Computed values

We ran MACE-MPA-0 (machine-learned potential) on Si3O4 (space group Pbam) and found that its V/N is 10.6 Å^3/atom.
We ran PBEsol on scheelite calcium wolframate and found that its bulk modulus is 82 GPa. Measurements on it find a bulk modulus of 78 GPa.
When CeAuGe (space group P63mc) (-1.6% biaxial strain in the (11-20) plane) is calculated with PBEsol, the computed E_gap is 0.00 eV.
We ran r2SCAN on LuYP (space group P4/nmm, No. 129) and found that its density is 7.287 g/cm3, its mean nearest-neighbor separation is 2.909 angstrom, its unit-cell edge length a is 4.140 angstrom, its lattice constant c is 7.841 angstrom and its average P-site bond length (9 nearest neighbors) is 2.978 angstrom.
When ZnFe4Ti (space group F-43m, No. 216) (+0.8% equibiaxial strain in (110)) is calculated with PET-OMat-S (machine-learned potential), the V/N is 12.6 Å^3/atom.
When GaV2S4 (space group I4_1/amd, No. 141) (+2% [110] uniaxial strain, lateral dimensions fixed) is calculated with r2SCAN, the magnetic moment per atom is 0.00 μ_B/atom.
When CuAuSr2P2 (space group P-6m2, No. 187) is calculated with LDA (remark: doubtful: it includes the strain energy of another functional's geometry), the E_f is -0.90 eV/atom.
We ran r2SCAN on HgCu2GeSeTe3 (space group Cm, No. 8) (+1.2% equibiaxial strain in (001)) and found that its V/N is 27.5 Å^3/atom.
We ran r2SCAN on TlLaSeTe (space group P-6m2, No. 187) and found that its computed lowest direct band-gap energy E_dir is 2.356 eV.
We ran QSGW on SiSe (silicon monoselenide) (space group Imma, No. 74) and found that its computed E_gap is 1.39 eV.
When ZnMg4SeTe4 (space group Cm, No. 8) (+2.25% biaxial strain parallel to (001), zero out-of-plane strain) is calculated with DD-r2SCANH, the computed lowest direct band-gap energy E_dir is 3.272 eV.
We ran PET-MAD-S 1.6 (machine-learned potential) on TaSrNO2 (space group Pmc2_1, No. 26) (ε_[010] = +2%, uniaxial) and found that its V/N is 13.4 Å^3/atom.
When AlPt2Ti (space group P4/mmm, No. 123) is calculated with r2SCAN, the density is 13.07 g/cm3, the mean nearest-neighbor separation is 2.664 angstrom, the unit-cell edge length a is 2.863 angstrom, the lattice constant c is 7.206 angstrom and the average Pt-site bond length (13 nearest neighbors) is 2.805 angstrom.
When CoTe (cobalt monotelluride) (space group I4/m, No. 87) is calculated with r2SCAN, the V/N is 19.2 Å^3/atom.
When Al2In3PSb4 (space group Cm, No. 8) is calculated with PET-OMat-S+D3(BJ) (machine-learned potential), the E_f is -0.08 eV/atom.
When Hg4Mg3Se2Te5 (space group R3m, No. 160) (ε_[0001] = +1.6%, uniaxial) is calculated with HSE06, the computed lowest direct band-gap energy E_dir is 0.520 eV, the strain energy is 1.407 meV per atom and the uniaxial stress (tension positive) is 0.880 GPa.
When Cr3Fe (space group Cmcm) (-0.8% biaxial strain in the (001) plane) is calculated with MVS (remark: doubtful), the spin polarisation in the vicinity of the Fermi level is 43.70 % and the highest spin magnetic moment among all atomic sites is 2.436 Bohr magnetons.
When KNiGaF6 (space group P312) is calculated with r2SCAN, the E_f is -2.77 eV/atom.
We ran r2SCAN+rVV10 on Ga2CuTi6 (space group P-62m, No. 189) and found that its E_f is -0.31 eV/atom.
We ran PBEsol on AlCr2YO6 (space group R3, No. 146) (R3 site ordering, fraction of unlike pairs = 50%) (remark: not the ground state) and found that its magnetic moment per atom is 0.60 μ_B/atom.
When Cu2NaKS2 (space group Pmma, No. 51) (Cm site ordering, fraction of unlike pairs = 57%) is calculated with PBEsol+D3 (remark: doubtful: it includes the strain energy of another functional's geometry), the total-energy difference E − E(ordered Imm2) is 0.973 meV per atom.
We ran r2SCAN on GaScRbF7 (space group Amm2, No. 38) and found that its V/N is 13.5 Å^3/atom.
When ZnMg2GeO4 (space group C2/m, No. 12) is calculated with MACE-MPA-0 (machine-learned potential), the bulk modulus is 138 GPa.
We ran RS-DDH on BaSiCl6 (space group Fm-3m, No. 225) and found that its computed E_gap is 6.40 eV.
When scheelite-type calcium molybdenum oxide is calculated with rVV10, the density is 4.190 g/cm3, the mean nearest-neighbor separation is 1.907 angstrom, the unit-cell edge length a is 5.258 angstrom, the lattice constant c is 11.47 angstrom and the average Ca-site bond length (4 nearest neighbors) is 2.452 angstrom. In the lab, it shows a density of 4255 kg/m³ (tetragonal 4/m, single crystal) and a = 5.23, c = 11.44 Å.
When ZnAg2GeSe4 (space group Pmn2_1, No. 31) is calculated with PET-OMAD-S (machine-learned potential), the E_f is -0.28 eV/atom.
We ran r2SCAN on Hg2CdMgTe4 (space group Pmm2, No. 25) and found that its electron effective mass is 0.06 mₑ.
We ran rev-vdW-DF2 on WCl6 (space group P-31m) and found that its computed E_gap is 1.45 eV.
We ran HSE06 on Ag2Nb (space group P6/mmm, No. 191) and found that its computed E_gap is 0.00 eV.
We ran rev-vdW-DF2 on VHfS4 (space group C2/m, No. 12) and found that its N(E) within ~0.2 eV of EF is 0.500 states/eV per atom, its spin polarisation in the vicinity of the Fermi level is 84.06 % and its highest spin magnetic moment among all atomic sites is 0.996 Bohr magnetons.
We ran HSE06+D3 on C4H20B4Cl2P2O6 (space group P-1, No. 2) and found that its V/N is 10.2 Å^3/atom.
We ran r2SCAN on Cd4AtI7 (space group Cm, No. 8) (remark: doubtful: it includes the strain energy of another functional's geometry) and found that its E_f is -0.87 eV/atom.